First-principles data

GGA-PBEsol run on TiO2 (space group Pnma), +0.75% shear strain between [100] and [010] finished: static dielectric constant ε0 = 13 [experiment: unstrained TiO2 (rutile, P42/mnm): static permittivity 173 (single crystal, along the principal crystal axis)]
GGA-PBEsol run on YSc2In2N5 (space group Imm2) (remark: doubtful) finished: static dielectric constant ε0 = 52
GGA-PBEsol run on Al4PAs3 (space group P-43m), +2% uniaxial strain along [001], other dimensions held (remark: doubtful) finished: static dielectric constant ε0 = 11
DFT-LDA run on tausonite (strontium titanate), -1.5% uniaxial strain along [111] finished: static dielectric constant ε0 = 434 [experiment: unstrained SrTiO3 (Pm-3m): static permittivity 320 (ceramic, at 50 Hz, zero-bias value, Schering bridge)]
GGA-PBEsol run on HfO2 (space group P42/nmc), -2% biaxial strain in the (001) plane (remark: doubtful) finished: static dielectric constant ε0 = 37 [experiment: unstrained HfO2 (phase not stated): static permittivity 24]
GGA-PBEsol run on Sc2InN3 (space group P-3m1) finished: static dielectric constant ε0 = 45
GGA-PBE run on Al4As3Sb (space group Pmm2), -0.8% biaxial strain in the (100) plane (remark: doubtful) finished: static dielectric constant ε0 = 12
GGA-PBE run on NaH (sodium hydride) (space group Fm-3m), -1% biaxial strain in the (001) plane finished: static dielectric constant ε0 = 10
GGA-PBEsol run on Pb2HfTiO6 (space group P4mm) finished: static dielectric constant ε0 = 156
GGA-PBEsol run on HfTiZr2O8 (space group I-42m) finished: static dielectric constant ε0 = 40
r²SCAN+D3(BJ)-ATM run on KF (space group Fm-3m), +1% uniaxial strain along [001] finished: static dielectric constant ε0 = 5 [experiment: unstrained KF (Fm-3m): static permittivity 5.5 (table mostly at 300 K)]
GGA-PBE run on YGaAl2N4 (space group P3m1), -3% uniaxial strain along [0001], other dimensions held finished: static dielectric constant ε0 = 11
GGA-PBEsol run on wurtzite GaN (space group P63mc) finished: static dielectric constant ε0 = 10 [experiment: static permittivity 9 (wurtzite)]
GGA-PBEsol run on RbMgF3 (rubidium magnesium fluoride) (space group Pm-3m), on the lattice of CsMgF3 finished: static dielectric constant ε0 = 8
GGA-PBEsol run on BeS3 (space group P-421m) finished: static dielectric constant ε0 = 15
GGA-PBE run on Mg2SSe (space group P-4m2), +3.6% biaxial strain in the (001) plane, other dimensions held finished: static dielectric constant ε0 = 8
GGA-PBEsol run on ZrHfO4 (space group I-4m2) finished: static dielectric constant ε0 = 14 [experiment: Hf0.5Zr0.5O2 (alloy, mixed orthorhombic/tetragonal): static permittivity 36 (298 K, 10 nm ALD film, oxygen-rich (10 s ozone dose), 1 kHz, zero bias, small-signal capacitance)]
DFT-LDA run on RbF (rubidium fluoride) (space group Fm-3m), +2% uniaxial strain along [110] finished: static dielectric constant ε0 = 6 [experiment: unstrained RbF (Fm-3m): static permittivity 6.5 (table mostly at 300 K)]
r²SCAN run on wurtzite AlN (space group P63mc), +0.75% biaxial strain in the (0001) plane finished: static dielectric constant ε0 = 8 [experiment: unstrained AlN (P63mc): static permittivity 9 (approximate)]
GGA-PBE run on rorisite (CaFCl) (space group P4/nmm), +3.6% biaxial strain in the (100) plane, other dimensions held finished: static dielectric constant ε0 = 17
r²SCAN run on BiOBr (bismuth oxybromide) (space group Pnma) finished: static dielectric constant ε0 = 25
GGA-PBEsol run on Cu2GaAlO4 (space group P-3m1) finished: static dielectric constant ε0 = 10
r²SCAN run on 2H-copper gallium oxide, +2% biaxial strain in the (0001) plane, other dimensions held finished: static dielectric constant ε0 = 10
r²SCAN run on Cs2ClBr (space group R-3m) finished: static dielectric constant ε0 = 5
GGA-PBE run on rhombohedral barium titanate, +2% biaxial strain in the (0001) plane finished: static dielectric constant ε0 = 28 [experiment: unstrained BaTiO3 (trigonal perovskite, R3m): static permittivity 500 (173 to 203 K, approximate, below 100 MHz)]
GGA-PBEsol run on MgZnO2 (space group I-42d), +1% biaxial strain in the (100) plane finished: static dielectric constant ε0 = 7
r²SCAN+D3(BJ)-ATM run on CsMgF3 (space group Pm-3m) finished: static dielectric constant ε0 = 7
DFT-LDA run on Ca5ZnO6 (space group P-3m1) finished: static dielectric constant ε0 = 18
GGA-PBE run on diamond (carbon), +1.5% uniaxial strain along [001] finished: static dielectric constant ε0 = 6 [experiment: unstrained C (diamond, Fd-3m): static permittivity 5.7 (CVD)]
GGA-PBEsol run on LaLuO3 (lanthanum lutetium oxide) (space group P3m1) finished: static dielectric constant ε0 = 21 [experiment: LaLuO3 (perovskite, Pnma): static permittivity 22 (single crystal)]
PBEsol+D3(BJ)-ATM run on zinc-blende BeS (space group F-43m), -3% uniaxial strain along [001] finished: static dielectric constant ε0 = 7
PBE+D3(BJ) run on WS2 (tungsten disulfide) (space group P63/mmc), +2.4% biaxial strain in the (0001) plane, other dimensions held finished: static dielectric constant ε0 = 12